First-principles data

[r2SCAN] DyBi2O4Br (No. 123): √⟨u²⟩ per Cartesian component for Dy at 298 K = 0.076 Å, √⟨u²⟩ per Cartesian component for Bi at 298 K = 0.075 Å, √⟨u²⟩ per Cartesian component for O at 298 K = 0.084 Å, √⟨u²⟩ per Cartesian component for Br at 298 K = 0.121 Å
[r2SCAN and r2SCAN+rVV10] Ca6S5 (No. 12): highest polar LO phonon frequency = 325 cm-1
[HSE06 + SOC] ordered ZnGeAs0.5P1.5 (No. 5): intrinsic Seebeck coefficient along the direction of highest electrical conductivity at 900 K = -104 μV/K, intrinsic thermopower along the second most conductive direction at 900 K = -35 μV/K, Seebeck coeff. (intrinsic, 3rd most conductive direction, 900 K) = -52 μV/K
[r2SCAN + SOC] LiSmGe (No. 189), n-type carriers (remark: The undoped crystal's own electrons and holes change the coefficient by 10 μV/K or more up to 10¹⁹ per cm³ at 300 K, up to 10²⁰ at 600 K and up to 10²⁰ at 900 K, and the second set's often at heavier doping and lower temperature too. Those values hang on the overlap, and on giving electrons and holes the same relaxation time. r2SCAN can close a real gap. In the DFT code and without spin-orbit coupling, HSE06 gives these bands no gap): S (300 K, doping 1e+18 cm⁻³) = -60 μV/K, S (300 K, doping 1e+19 cm⁻³) = -72 μV/K, S (300 K, doping 1e+20 cm⁻³) = -52 μV/K, S (300 K, doping 1e+21 cm⁻³) = -10 μV/K
[HSE06 + SOC] In2WO6 (No. 136), n-type carriers: S (600 K, doping 1e+18 cm⁻³) = -537 μV/K, S (600 K, doping 1e+19 cm⁻³) = -340 μV/K, S (600 K, doping 1e+20 cm⁻³) = -160 μV/K, S (600 K, doping 1e+21 cm⁻³) = -52 μV/K
[r2SCAN] La2GeO4(CO3) (P-1): ΔEf = -2.75 eV atom⁻¹
[HSE06 + SOC] K2AgP (No. 63), n-type carriers: S (900 K, doping 1e+18 cm⁻³) = -555 μV/K, S (900 K, doping 1e+19 cm⁻³) = -358 μV/K, S (900 K, doping 1e+20 cm⁻³) = -180 μV/K, S (900 K, doping 1e+21 cm⁻³) = -82 μV/K
[r2SCAN] Bi2Si3O9 (No. 176): phonon cutoff frequency = 1101 cm-1, highest zone-center longitudinal optical phonon frequency = 1101 cm-1, mean phonon frequency = 456 cm-1, Debye temperature from the mean phonon frequency = 874 K, largest gap in the phonon spectrum = 138 cm-1, energy of zero-point lattice vibrations = 84.7 meV atom⁻¹
[r2SCAN+U] Sr4Mn3O10 (No. 64): rms displacement u_rms of Sr along [100] at T = 298 K = 0.082 Å, rms displacement u_rms of Sr along [010] at T = 298 K = 0.071 Å, rms thermal displacement of Sr atoms parallel to c at 298 K = 0.104 Å, rms displacement u_rms of Mn along [100] at T = 298 K = 0.060 Å, rms displacement u_rms of Mn along [010] at T = 298 K = 0.063 Å, rms thermal displacement of Mn atoms parallel to c at 298 K = 0.059 Å
[r2SCAN + SOC] Ti2InC MAX phase (remark: The undoped crystal's own electrons and holes change the coefficient by 10 μV/K or more up to 10²¹ per cm³ at 300 K, up to 10²¹ at 600 K and up to 10²¹ at 900 K, and the second set's often at heavier doping and lower temperature too. Those values hang on the overlap, and on giving electrons and holes the same relaxation time. r2SCAN can close a real gap. HSE06 gives these bands no gap): intrinsic carrier conc. (T = 300 K) = 9.9e+21 cm^-3, intrinsic carrier conc. (T = 600 K) = 9.9e+21 cm^-3, intrinsic carrier conc. (T = 900 K) = 1e+22 cm^-3
[r2SCAN+rVV10 and r2SCAN] CsLiCl2 (No. 15): wavenumber ν̃ of the most intense IR line = 358 cm-1, infrared intensity IIR of the strongest IR-active phonon = 147 km/mol, IR intensity summed over all modes = 645 km/mol, highest polar LO phonon frequency = 437 cm-1
[HSE06] FeAl2 (Fddd): electronic contribution to the dielectric constant = 33.6, index of refraction (n) = 5.80, birefringence magnitude = 0.625, reflectance R (hν < Eg) = 0.498, electronic dipole polarizability = 8.55 Å³ per formula unit [measured: FeAl2 (P-1): refractive index 1.8 (at 505 nm, interference layer reflectometry)]
[HSE06 + SOC] Ba3PdAl10O20 (No. 12), holes: maximum power factor per unit relaxation time (PF/τ) at 300 K = 6.6 ×10¹⁰ W/(m K² s), maximum power factor per unit relaxation time (PF/τ) at 600 K = 9.3 ×10¹⁰ W/(m K² s), maximum power factor per unit relaxation time (PF/τ) at 900 K = 11 ×10¹⁰ W/(m K² s)
[r2SCAN] Ge (P43212) (remark: signs depend on the cell's orientation): e14 = -0.20 C m⁻²
[r2SCAN] SrGeS2 (No. 6): effective e33 along the optimum direction = 0.52 C m⁻², maximum longitudinal piezoelectric strain constant = 8.4 pC/N, maximum shear piezoelectric coefficient d = 15.2 pC/N, hydrostatic piezoelectric strain coefficient (magnitude) = 4.5 pC/N, maximum longitudinal piezoelectric voltage coefficient = 76.7 mV m/N, (k_t²)_max = 1.8 %
[r2SCAN] PrCu4Al8 (No. 139): intraband plasma frequency Ωp = 4.5 eV, ⟨v_F²⟩^(1/2) = 0.71 ×10⁶ m/s, logarithmic average phonon frequency ω_log = 22 meV, λ-weighted rms phonon frequency √⟨ω²⟩ = 27 meV, λ⟨(ħω)²⟩ = 180 meV², phonon energy at which the cumulative electron-phonon coupling λ(ω) reaches half its total = 22 meV
[HSE06 + SOC] Cu2SiSeS2 (No. 44), n-type carriers: maximum power factor per unit relaxation time (PF/τ) at 300 K = 13 ×10¹⁰ W/(m K² s), maximum power factor per unit relaxation time (PF/τ) at 600 K = 36 ×10¹⁰ W/(m K² s), maximum power factor per unit relaxation time (PF/τ) at 900 K = 58 ×10¹⁰ W/(m K² s)
[r2SCAN] CuPdO2 (No. 53), T/K = 300: phonon thermal conductivity (κph) = 60 W/(m·K), lattice thermal conductivity without isotope scattering = 64 W/(m·K), lattice thermal conductivity at a crystallite size of 100 nm = 24 W/(m·K), lattice thermal diffusivity = 22 mm²/s, constant-volume heat capacity = 2.77 MJ/(m³ K), heat-capacity-weighted anharmonic phonon linewidth as a percentage of frequency = 0.55
[r2SCAN+U and HSE06] CoTi3Sn2(PO4)6 (No. 1): highest polar LO phonon frequency = 1259 cm-1
[r2SCAN+U and HSE06] MnSnF6 (No. 148): static dielectric constant κ = 5.6
[r2SCAN + SOC] YRhTe (F-43m) (remark: The undoped crystal's own electrons and holes change the coefficient by 10 μV/K or more up to 10¹⁹ per cm³ at 900 K, and the second set's often at heavier doping and lower temperature too. Those values hang on the gap, and on giving electrons and holes the same relaxation time. r2SCAN usually makes a gap too narrow. HSE06 gives these bands a gap of 0.79 eV): intrinsic thermopower at 300 K with a scattering rate proportional to the density of states = -414 μV/K, intrinsic thermopower at 600 K with a scattering rate proportional to the density of states = -89 μV/K, intrinsic thermopower at 900 K with a scattering rate proportional to the density of states = 32 μV/K
[r2SCAN] changoite (Na2Zn(SO4)2·4H2O): electronic contribution to the dielectric constant = 2.32, lattice contribution to the permittivity ε_latt = 3.80, index of refraction (n) = 1.52, birefringence magnitude = 0.002, reflectance R (hν < Eg) = 0.043, electronic dipole polarizability = 17.8 Å³ per formula unit [measured: refractive index 1.511 (at 589 nm, middle principal value)]
[r2SCAN+U+rVV10 and HSE06] C4H6NiO6 (No. 14): static dielectric constant κ = 4.0
[r2SCAN] Y2MgZrO6 (No. 14): constant-volume specific heat capacity at 298 K = 0.503 kJ/(kg K)